crystal; symmetry; functional; result
Cd3YbO4; #65; r2SCAN; "nearest neighbours (Yb–O) 2.34 Å; nearest neighbours (Cd–O) 2.37 Å"
Co2TaB2; #36; r2SCAN; "nearest neighbours (B–B) 1.84 Å; nearest neighbours (Co–B) 2.03 Å; nearest neighbours (Ta–B) 2.46 Å"
CuLi4TeO6; #5; r2SCAN; "nearest neighbours (Te–O) 1.90 Å; nearest neighbours (Cu–O) 1.99 Å; nearest neighbours (Li–O) 2.03 Å"
SmPrNa2Se4; #10; r²SCAN+rVV10; "nearest neighbours (Sm–Se) 2.93 Å; nearest neighbours (Pr–Se) 2.97 Å; nearest neighbours (Na–Se) 3.01 Å"
Pu3CrLi3S8; #166; r2SCAN; "nearest neighbours (Cr–S) 2.48 Å; nearest neighbours (Li–S) 2.69 Å; nearest neighbours (Pu–S) 2.74 Å"
AuLa3GeSe7; #173; r²SCAN+rVV10; "nearest neighbours (Ge–Se) 2.33 Å; nearest neighbours (Au–Se) 2.54 Å; nearest neighbours (La–Se) 3.04 Å"
YLa2P3; #164; r²SCAN+rVV10; "nearest neighbours (Y–P) 2.89 Å; nearest neighbours (La–P) 2.99 Å"
HgK2TeSe; #11; r²SCAN+rVV10; "nearest neighbours (Hg–Se) 2.55 Å; nearest neighbours (Hg–Te) 2.85 Å; nearest neighbours (K–Se) 3.21 Å"
Ac2O(CN2)2; C2/c; r2SCAN; "nearest neighbours (C–N) 1.23 Å; nearest neighbours (Ac–O) 2.50 Å"
SmZn; Pm-3m; r2SCAN; nearest neighbours (Sm–Zn) 3.13 Å
HoCu2Si2; I4/mmm; r2SCAN; "nearest neighbours (Si–Si) 2.33 Å; nearest neighbours (Cu–Si) 2.37 Å; nearest neighbours (Ho–Si) 3.02 Å"
CdSbSe2Cl; C2/m; r²SCAN+rVV10; "nearest neighbours (Sb–Se) 2.63 Å; nearest neighbours (Cd–Cl) 2.67 Å; nearest neighbours (Cd–Se) 2.71 Å"
AcAg2O4; C2/c; r2SCAN; "nearest neighbours (Ag–O) 2.01 Å; nearest neighbours (Ac–O) 2.61 Å"
V5P4; I4/m; r2SCAN; nearest neighbours (V–P) 2.37 Å
C6H8Cl2O4Pb2; P21/c; r²SCAN+rVV10; "nearest neighbours (H–C) 1.09 Å; nearest neighbours (C–O) 1.27 Å; nearest neighbours (Pb–O) 2.62 Å; nearest neighbours (Pb–Cl) 2.98 Å"
C10H8ClN3O2; P-1; r²SCAN+rVV10; "nearest neighbours (H–N) 1.02 Å; nearest neighbours (C–H) 1.08 Å; nearest neighbours (C–O) 1.22 Å; nearest neighbours (C–N) 1.30 Å; nearest neighbours (N–N) 1.30 Å; nearest neighbours (C–C) 1.38 Å"
Ge3VCl9; #9; r²SCAN+U+rVV10; "nearest neighbours (V–Cl) 2.23 Å; nearest neighbours (Ge–Cl) 2.31 Å"
InCu6Ge; #187; r2SCAN; "nearest neighbours (Cu–Cu) 2.53 Å; nearest neighbours (Cu–Ge) 2.63 Å; nearest neighbours (Cu–In) 2.67 Å"
Pd2NiCa2; #71; r2SCAN; "nearest neighbours (Ni–Pd) 2.53 Å; nearest neighbours (Ca–Pd) 2.95 Å"
C12H12N2Te2; #2; r²SCAN+rVV10; "nearest neighbours (C–H) 1.08 Å; nearest neighbours (C–N) 1.33 Å; nearest neighbours (C–C) 1.38 Å; nearest neighbours (C–Te) 2.13 Å"
V10BaS16; #2; r2SCAN; "nearest neighbours (V–S) 2.28 Å; nearest neighbours (Ba–S) 3.22 Å"
C15H7N3S2; #11; r²SCAN+rVV10; "nearest neighbours (C–H) 1.08 Å; nearest neighbours (C–N) 1.16 Å; nearest neighbours (C–C) 1.34 Å; nearest neighbours (C–S) 1.71 Å"
KLi3GeS4; P-1; r2SCAN; "nearest neighbours (Ge–S) 2.19 Å; nearest neighbours (Li–S) 2.39 Å; nearest neighbours (K–S) 3.22 Å"
YbRbP4O12; #14; r2SCAN; "nearest neighbours (P–O) 1.48 Å; nearest neighbours (Yb–O) 2.26 Å; nearest neighbours (Rb–O) 2.91 Å"